Simulation summary

Formula; Symmetry; Case; Method; Remark; CBM depth below vacuum [eV]
SnCu2BaSeS3; P1; (010)-oriented surface, half a layer of Ba termination above S, from the bulk band edges; r2SCAN+rVV10; -; 2.43
Ba2TeF2; I4/mmm; (101)-oriented surface, Ba termination above F, from the bulk band edges; r2SCAN+rVV10; -; -0.04
InCuTeS; Cc; (110)-oriented surface, Cu termination above S, from the bulk band edges; HSE; -; 4.67
strontium bismuth tin sulfide SrBi2SnS6; R3; (10-11)-oriented surface, half a layer of S termination above Sn, from the bulk band edges; r2SCAN+rVV10; -; 4.74
holmium gallium sulfide Ho3GaS6; Cmc2_1; (010)-oriented surface, 2 S termination above S, from the bulk band edges; r²SCAN; 4f levels left out; 4.70
BaSc2Se4O12; P-1; (001)-oriented surface, half a layer of BaSc termination above 2 O, from the bulk band edges; r²SCAN; -; 1.33
barium strontium tin selenide Ba2SrSnSe4; P2/m; (10-1)-oriented surface, BaSnSe2 termination above Se, from the bulk band edges; HSE; -; 2.49
titanium vanadium oxide TiVO3; R-3; (10-11)-oriented surface, O termination above V, from the bulk band edges; HSE; -; 2.53
lanthanum iodide LaI3; Cmcm; (021)-oriented surface, I termination above La, from the bulk band edges; r2SCAN+rVV10; -; 4.17
orthorhombic MoBi2O6; -; (110)-oriented surface, O termination above BiO2, from the bulk band edges; HSE; -; 3.79
MnSn(BO3)2; R-3; (01-12) surface, ending in half a plane of B2O2 over 2 O, from the bulk band edges; HSE; -; 3.67
gamma-Ca2GeO4; -; (010)-oriented surface, half a layer of Ca termination above O, from the bulk band edges; r²SCAN; -; 1.59